α-cristobalite SiO₂(101) surface with 4.9 single silanol groups per nm², band of the antisymmetric C-H stretch of CH3 bonded to Si (6 modes per cell) at the reacting site before the step O-SiMe3* + Sn(NMe2)4 → O-Sn(NMe2)3* + SiMe3(NMe2) (earlier: SiMe3(NMe2) binds at O-H and loses NMe2 as HNMe2), 1.6 nm² per periodic cell
functional: rev-vdW-DF2
remark: such values missed their lab check in r2SCAN+rVV10
intensity-weighted mean harmonic frequency: 3010 cm⁻¹

(2×1) reconstruction of clean Si(001), band of the symmetric Si-Cl stretch of Cl bonded to Si (one mode per cell) at the reacting site after the step SiCl2(g) → SiCl2* (at neighbouring atoms of two dimers in one row (bare Ge and bare Ge)), 2.4 nm² per periodic cell
functional: DFT (PBEsol)
remark: the product may have lower forms
harmonic vibrational wavenumber ν̃: 497 cm⁻¹

Ir(111)-(2×2)-O (fcc hollow, 1/4 ML), band of the C-C stretch of CH bonded to two C and Ru (the lower in wavenumber of 2 such; one mode per cell) at the reacting site after the step RuCp2 → Ru(C5H5)* + C5H5*, 1.0 nm² per periodic cell
functional: r2SCAN+rVV10
remark: such values missed their lab check in r2SCAN+rVV10; the product may have lower forms
harmonic vibrational wavenumber ν̃: 1126 cm⁻¹
harmonic vibrational frequency upon H-to-D isotopic substitution: 1069 cm⁻¹

otherwise H-terminated Ge(110), band of the symmetric B-H stretch of BH2 bonded to two Ge (one mode per cell) at the reacting site after the step B2H6(g) → BH3* + BH3(g) (at two bonded surface atoms (bare Ge and bare Ge)), 1.4 nm² per periodic cell
functional: rev-vdW-DF2
remark: the product may have lower forms
harmonic vibrational wavenumber ν̃: 2483 cm⁻¹